crystal & symmetry & functional & remark & bulk modulus divided by modulus of rigidity & longitudinal speed of sound [km/s] & speed of sound (transverse waves) [km/s] & average sound velocity [km/s] & Debye temperature [K] & κ$_L$,min [W/mK] \\
\hline
monoclinic C$_6$H$_8$CdCl$_2$N$_2$ & #11 & r²SCAN+rVV10 & - & 2.73 & 3.35 & 1.66 & 1.87 & 247 & 0.73 \\
HfSnSb & P4/nmm & DFT-r2SCAN & metallic, and in good metals electrons carry most of the heat & 1.77 & 4.15 & 2.35 & 2.62 & 272 & 0.60 \\
rhombohedral YZr$_3$Zn$_4$ intermetallic & #166 & DFT-r2SCAN & metallic, and in good metals electrons carry most of the heat & 2.30 & 4.80 & 2.52 & 2.82 & 313 & 0.76 \\
orthorhombic Fe$_3$Ni$_3$Ga$_2$ intermetallic & #47 & DFT-r2SCAN & metallic, and in good metals electrons carry most of the heat & 2.39 & 5.71 & 2.96 & 3.31 & 433 & 1.2 \\
monoclinic Pt$_7$Ga$_3$ intermetallic & #12 & DFT-r2SCAN & metallic, and in good metals electrons carry most of the heat & 3.80 & 4.13 & 1.82 & 2.05 & 248 & 0.71 \\
Ag7Au3Ga & P3m1 & DFT-r2SCAN & metallic, and in good metals electrons carry most of the heat & 4.10 & 3.38 & 1.45 & 1.64 & 186 & 0.51 \\
tetragonal La$_2$Pt$_4$CuGa$_3$ intermetallic & #115 & DFT-r2SCAN & metallic, and in good metals electrons carry most of the heat & 4.40 & 3.83 & 1.60 & 1.81 & 201 & 0.55 \\
trigonal barium niobium vanadium oxide BaNbVO$_6$ & #143 & DFT-r2SCAN & - & 2.40 & 5.38 & 2.78 & 3.12 & 378 & 1.0 \\
tetragonal strontium copper silicide SrCu$_6$Si$_2$ & #123 & DFT-r2SCAN & metallic, and in good metals electrons carry most of the heat & 1.92 & 5.24 & 2.90 & 3.23 & 393 & 1.0 \\
rhombohedral MnFeCo$_4$Ga$_2$ intermetallic & #166 & DFT-r2SCAN & metallic, and in good metals electrons carry most of the heat & 1.91 & 6.02 & 3.34 & 3.72 & 492 & 1.4 \\
cubic YNi$_4$Ag intermetallic & #216 & DFT-r2SCAN & metallic, and in good metals electrons carry most of the heat & 2.15 & 5.31 & 2.84 & 3.18 & 394 & 1.1 \\
orthorhombic Nb$_4$Pd intermetallic & #69 & DFT-r2SCAN & metallic, and in good metals electrons carry most of the heat & 3.68 & 5.22 & 2.33 & 2.63 & 303 & 0.82 \\
monoclinic Ti$_2$S$_3$ (titanium(III) sulfide) & #11 & DFT-r2SCAN & metallic, and in good metals electrons carry most of the heat & 1.52 & 6.20 & 3.67 & 4.07 & 463 & 1.1 \\
tetragonal Y$_2$RuIn$_8$ intermetallic & #123 & DFT-r2SCAN & metallic, and in good metals electrons carry most of the heat & 1.83 & 4.01 & 2.25 & 2.51 & 261 & 0.58 \\
MgZn2-type Os$_2$Er & - & DFT-r2SCAN & metallic, and in good metals electrons carry most of the heat & 4.68 & 4.16 & 1.70 & 1.92 & 220 & 0.62 \\
orthorhombic sodium lithium iron oxide Na$_2$Li$_3$FeO$_4$ & #58 & r²SCAN+U & - & 1.60 & 6.89 & 4.03 & 4.46 & 604 & 1.7 \\
tetragonal NbVAl$_6$ intermetallic & #123 & DFT-r2SCAN & metallic, and in good metals electrons carry most of the heat & 1.19 & 8.23 & 5.18 & 5.70 & 687 & 1.7 \\
La2MoO6 & P21/c & DFT-r2SCAN & - & 2.11 & 4.66 & 2.51 & 2.80 & 338 & 0.89 \\
monoclinic In$_2$P$_2$S$_6$ & #7 & r²SCAN+rVV10 & - & 1.49 & 3.24 & 1.93 & 2.13 & 220 & 0.48 \\
hexagonal Ca$_2$Pt intermetallic & #189 & DFT-r2SCAN & metallic, and in good metals electrons carry most of the heat & 2.45 & 3.65 & 1.88 & 2.10 & 212 & 0.47 \\
monoclinic Y$_3$Au$_3$Zn$_8$ intermetallic & #12 & DFT-r2SCAN & metallic, and in good metals electrons carry most of the heat & 2.93 & 3.99 & 1.93 & 2.17 & 246 & 0.63 \\
tetragonal yttrium ruthenium germanide Y$_3$Ru$_2$Ge & #123 & DFT-r2SCAN & metallic, and in good metals electrons carry most of the heat & 2.30 & 4.74 & 2.49 & 2.78 & 303 & 0.72 \\
MgAgAu4Al2 & R-3m & DFT-r2SCAN & metallic, and in good metals electrons carry most of the heat & 6.62 & 3.51 & 1.25 & 1.42 & 165 & 0.51 \\
ZnIn2SnP4 & I-42m & DFT-r2SCAN & - & 1.85 & 5.13 & 2.88 & 3.20 & 330 & 0.72 \\